Computed values

We ran r2SCAN on HSE06 geometries on the gallium-carbon pair (Ga_{Hf}–C_{O}) in HfZrO4 (HZO) (Pc) (polar orthorhombic phase, Hf and Zr in alternate (001) planes, charge 0, spin 1/2, on the O site with 2 Hf and 1 Zr at a mean 2.11 Å, about C1 symmetry, nucleus: O with 1 Ga at 1.95 Å and 2 Zr at 2.02 to 2.10 Å, 2.96 Å from the atom with the most spin) (remark: this charge is never the stable one) and found that its net spin on the atom (in its Voronoi cell) is 0.018 electrons.
When the transition state of the gas-phase ligand exchange GeH(CH2CH3)3 + Zn(C2H5)2 → Ge(CH2CH3)4 + ZnH(C2H5) (singlet path) is calculated with ωB97X-D3(BJ), the magnitude of the imaginary frequency is 227 cm-1, the Ge-Zn distance (additional bond between the two reactants) is 2.57 Å, the Ge-Zn Mayer bond order (additional bond between the two reactants) is 0.31 and the total Hirshfeld charge on the first reactant's atoms is 0.01 e.
When the reaction Ru(Me-amd)2(CO)2(g) + 3/2 SiH4(g) → Ru(s) + 3/2 SiH3N(C(CH3)(NCH3))(CH3)(g) + 1/2 C2H6(g) + CH2NH(g) + 2 CO(g) (Me-amd: N,N'-dimethylacetamidinate) is calculated with optB88-vdW//rev-vdW-DF2 (remark: this method missed its lab check, putting depositions too far uphill), the electronic reaction energy is 1.55 eV, the reaction free energy with each gas at 1 bar (200 °C) is -0.39 eV, the reaction free energy with each gas at 1 bar (300 °C) is -0.78 eV and the reaction free energy with each gas at 1 bar (400 °C) is -1.17 eV.
When the aqueous cleavage of the Si-Cl bond of Si(SiH3)3-Cl (a cluster model of silicon after a halogen's etch) by acid hydrolysis with H3O⁺ (1 further explicit water, etchant at 1 mol/L, direct path with no adduct) is calculated with r2SCAN-D4/SMD//B3LYP-D4 (remark: this method missed its lab check; rough, as its top isn't a saddle; with so few waters the barrier may be far off), the Gibbs energy barrier at 25 °C (largest rise from the reactants or any minimum reached first) is 120.9 kJ/mol and the log10 of the Eyring rate per bond in s⁻¹ (25 °C, 1 mol/L of etchant) is -8.4.
We ran harmonic transition-state theory on RPBE//rev-vdW-DF2 on cleavage of the ring–SiH bond in cyclo[C(CH3)(SiH)CHCHCHCH]*, giving (MeCp)* and SiH*, on the (210) face of HfSi terminated by Si (axes b < c < a) and found that its log10 of the forward rate constant in s⁻¹ (200 °C) is 7.2, its log10 of the forward rate constant in s⁻¹ (300 °C) is 8.3, its log10 of the forward rate constant in s⁻¹ (400 °C) is 9.0 and its log10 of the backward rate constant in s⁻¹ (300 °C, per site at unit coverages) is 4.4.
When Li on Al's site next to Ti on Al's site in wurtzite AlN (P63mc) (charge -2, spin 1/2, about Cs symmetry, nucleus: N with 3 Al at 1.85 to 1.89 Å and 1 Ti at 2.03 Å, 2.03 Å from the atom with the most spin, mean of 2 alike) is calculated with PBEsol on HSE06 geometries, the isotropic ¹⁴N hyperfine coupling a is -2.31 MHz, the axial ¹⁴N hyperfine coupling b (A∥ = a + 2b) is 1.08 MHz, the quadrupole coupling eQVzz/h of ¹⁴N is -0.48 MHz and the net spin on the atom (in its Voronoi cell) is 0.026 electrons.
When the nitrogen-chlorine pair (N_{S}–Cl_{S}) in 2H-molybdenum disulphide (2H polytype, at the measured lattice, charge 0, atom: Cl with 3 Mo at 2.52 Å, 1 N at 2.75 Å and 6 S at 3.18 to 3.19 Å, part of the defect) is calculated with r2SCAN, the Bader charge of Cl (ground state) is -0.49 e.
We ran HSE06 on the vacancy-gallium pair (V_{In}–Ga_{In}) in bixbyite indium(III) oxide (Ia-3) (ground-state configuration in each charge state) (remark: the supercell may bias an open shell's anisotropy; not checked against measurements) and found that its lowest principal value of the elastic dipole (positive if it expands the crystal) (charge 0) is -9.6 eV, its middle principal value of the elastic dipole (positive if it expands the crystal) (charge 0) is -5.5 eV and its highest principal value of the elastic dipole (positive if it expands the crystal) (charge 0) is -2.3 eV.
We ran TASK on r2SCAN geometries on GaP (F-43m) with Se on 3.12% of the P sites (7.7×10²⁰ cm⁻³) (periodic array of neutral dopants, at the undoped r2SCAN lattice, no spin-orbit coupling) (remark: not checked against measurements; the sampled k-points may miss some valleys) and found that its Fermi level above the conduction band edge is 0.236 eV.
When an anatase TiO2 supercell of 16 formula units with 1 Ti replaced by Gd and 1 H added interstitially (zero-stress geometry in Pm, lowest-energy atomic arrangement found, directions of the perfect anatase cell, taking a ≤ b) is calculated with r2SCAN+rVV10 (remark: not checked against measurements; functionals disagree on whether it's polar; includes local shifts around the defects), the mean polar displacement of Ti along a is 0.000 Å, the mean polar displacement of Ti along b is 0.006 Å, the mean polar displacement of Ti along c is 0.007 Å and the ionic polarization from formal charges is 0.2 μC/cm².
We ran r2SCAN on the gallium-fluorine pair (Ga_{Zr}–F_{O}) in monoclinic zirconium dioxide (P2_1/c) (ground-state configuration in each charge state) (remark: one charge would lose its carrier to a band; not checked against measurements) and found that its transition level above valence band (0/-2) is 4.25 eV, its pressure coefficient of the transition level's height above the valence band (0/-2) is 47 meV/GPa and its pressure coefficient of the transition level's depth below the conduction band (0/-2) is -46 meV/GPa.
We ran transition-state theory on rev-vdW-DF2//r2SCAN+rVV10 on the etch step ClF3(g) → ClF2 (on a further N) + F (on the site's own Si), with none of the surface's bonds parted (the first reaction of ClF3 near the Si-N back bond of (*N)SiF3; once the site has reacted with 2 HF) on non-crystalline Si3N4 with areal densities of 4.3 fluorine atoms/nm² and 4.3 NH groups/nm² (Si site with starting neighbours F 1.57 Å, F 1.58 Å, F 1.58 Å, N 1.67 Å, cell area 1.16 nm²) (remark: r2SCAN+rVV10 missed its lab check on barriers; another bond may react more easily; its edge-sharing tetrahedra may be unusually reactive; one patch of a glass that a learned potential made; one site of one small amorphous model; the surface is metastable, as it has a lower form) and found that its log10 of the rate constant of crossing the barrier in s⁻¹ (from the adsorbed state, 25 °C) is 10.4, its log10 of the rate constant of crossing the barrier in s⁻¹ (from the adsorbed state, 250 °C) is 11.2 and its log10 of the rate constant of crossing the barrier in s⁻¹ (from the adsorbed state, 600 °C) is 11.5.
We ran r2SCAN on the vacancy-cadmium pair (V_{P}–Cd_{Ga}) in zincblende gallium phosphide (F-43m) (q = -2) (remark: such values missed their lab check, which had only other elements; one k-point can split like atoms by about 0.3 eV) and found that its initial-state Ga 2p binding-energy shift from the perfect crystal (mean over 2 atoms 4.1 Å from the defect's centre, the lower in value of 2 sorts there) is -0.72 eV, its initial-state Ga 2p binding-energy shift from the perfect crystal (mean over 2 atoms 4.1 Å from the defect's centre, the higher in value of 2 sorts there) is -0.64 eV, its initial-state P 2p binding-energy shift from the perfect crystal (one atom 4.3 Å from the defect's centre) is -0.49 eV and its initial-state P 2p binding-energy shift from the perfect crystal (mean over 2 atoms 4.6 Å from the defect's centre) is -0.49 eV.
We ran DD-RSH-CAM on Y on Mg's site in Mg3CdTe4 (P-43m) (an ordered alloy) (remark: this method missed its lab check) and found that its lowest stable charge is -1 e.
When an O atom (neighbours Ga at 1.84 Å (which has 4 O), Zn at 1.94 Å (4 O), Zn at 2.20 Å (5 O), Zn at 2.40 Å (5 O); 3.26 Å from the defect) at an O vacancy (charge +2; the missing O was bonded to 2 In and 2 Zn; nearest metals Zn at 2.4 Å, In at 2.6 Å, Zn at 2.6 Å, In at 2.7 Å and In at 3.3 Å) in amorphous indium gallium zinc oxide with an atomic ratio of In:Ga:Zn = 5:1:3 (broadened by 1 eV, energy scale aligned to the experimental peak of ZnO) is calculated with LAK with a full core hole on r2SCAN geometries (remark: not checked against measurements; a learned potential made the glass; includes a lasting rearrangement of the glass), the peak cross-section of the O K-edge absorption (1st of 2 peaks) is 0.97 Mb and the peak cross-section of the O K-edge absorption (2nd of 2 peaks) is 0.81 Mb.
When an O atom (bonded to 1 In and 2 Ga; to 2 In and 2 Ga without the defect; 3.04 Å from the defect) at an O vacancy holding two H (charge 0; as two H on metals; the missing O was bonded to 3 In and 1 Zn; nearest metals In at 2.2 Å, Zn at 2.2 Å, In at 2.3 Å, In at 2.5 Å and Ga at 3.2 Å) in amorphous indium gallium zinc oxide with an atomic ratio of In:Ga:Zn = 4:1:1 is calculated with LAK on r2SCAN geometries (remark: such values missed their lab check; a learned potential made the glass), the quadrupole coupling C_Q of ¹⁷O is 4.81 MHz.
We ran harmonic transition-state theory on RPBE//rev-vdW-DF2 on SiH(CH3)3* → Si(CH3)3* + H* on Ir(111) precovered with 1.9 hfac nm⁻² (1.61 nm² cell, hfac: hexafluoroacetylacetonate) (remark: may be too fast, as any rise to the separated fragments isn't counted; the reactant is unbound in this method, so this means little) and found that its log10 of the forward rate constant in s⁻¹ (200 °C) is 10.9, its log10 of the forward rate constant in s⁻¹ (300 °C) is 11.1 and its log10 of the forward rate constant in s⁻¹ (400 °C) is 11.3.
We ran r2SCAN ΔSCF on an In atom (with a share of the trapped electrons; neighbours O at 2.08, 2.16 and 2.24 Å; nearest metal Zn at 2.68 Å; 1.25 Å from the defect) at an O vacancy (charge 0; the missing O was bonded to 2 In and 2 Zn; nearest metals In at 1.2 Å, Zn at 2.0 Å, In at 2.5 Å, Zn at 2.7 Å and Zn at 3.6 Å) in amorphous ternary oxide containing indium and zinc in a mole ratio of 1 to 5 (remark: not checked against measurements; a learned potential made the glass) and found that its core-level In 3d binding-energy shift (relative to its element's mean in the defect-free film) is -0.29 eV.
We ran G0W0@r2SCAN + r2SCAN+rVV10 relaxation energies on a platinum atom occupying a hafnium lattice site in 1T-hafnium disulfide (P-3m1) (remark: spin-orbit coupling matters here, and is left out; less sure for a partly filled d or f shell; a charge may not be stable; not converged with the cell's size; not checked against measurements) and found that its transition level above valence band (0/-1) is 2.05 eV.
When the ligand-dissociation step Rh(cyclo[C(CH2)CHCHCHCH])* ⟶ Rh* + cyclo[C(CH2)CHCHCHCH]* at the Rh(100) surface is calculated with optB88-vdW//rev-vdW-DF2 (remark: the same calculation in rev-vdW-DF2 missed its lab check; an adsorbate's ring lies on the surface, and has nearly left its metal), the activation barrier from the adsorbed reactant is 0.70 eV.
We ran rev-vdW-DF2 on the band of the Mo-C stretch of C bonded to three Mo, O and Ru (one mode per cell) at the reacting site after the step Ru(dmbd)(CO)3 → Ru(dmbd)(CO)2* + CO* (dmbd = 2,3-dimethylbutadiene) on bare Mo(110) surface (1.1 nm² per periodic cell) (remark: not checked against measurements; the product may have lower forms) and found that its infrared intensity (per cell, field normal to the surface) is 1.0 km/mol.
We ran HSE06 on Sn on C's site next to a vacancy of C in C (Fd-3m) (net spin 2 μB at charge 0 and 1 μB at charge -1) and found that its transition level above valence band (0/-1) is 2.28 eV and its transition level below conduction band (0/-1) is 3.01 eV.
We ran TASK on r2SCAN+rVV10 geometries on a short-circuited TaN(111)/Hf0.5Zr0.5O2(001)/TaN(111) capacitor with a polar Pca2_1 film and Ta-terminated electrodes (8 cation planes thick, ordered alloy, rock-salt TaN strained to fit the film, abrupt single-domain model, polarization counted from cubic fluorite, with 1/2 O added for each outermost cation at its top interface, at the top electrode) (remark: the same calculation in r2SCAN+rVV10 missed its lab check; an electrode reconstructed; includes any change in the interface's bonding) and found that its change in the electron barrier on polarization switching (pointing away from the electrode minus toward it) is -0.41 eV.
We ran HSE06-D3(BJ)//r2SCAN+rVV10 on the etch step CHF3(g) → CHF2 (on 1 Ge) + F (on 1 Si) (CHF3 breaking its C-F bond) on adsorbate-free Si0.5Ge0.5(100)-p(2×2) (buckled dimers) (A_cell = 1.22 nm²) (remark: its k-points omit Γ, so the gap may be too wide; one random arrangement of the alloy) and found that its calculated gap of the thin slab with its surface states (before the step) is 0.92 eV, its highest occupied level of the slab (before the step, relative to vacuum) is -5.43 eV, its lowest unoccupied level of the slab (before the step, relative to vacuum) is -4.51 eV, its calculated gap of the thin slab with its surface states (at the transition state) is 0.98 eV and its calculated gap of the thin slab with its surface states (with the products adsorbed) is 0.82 eV.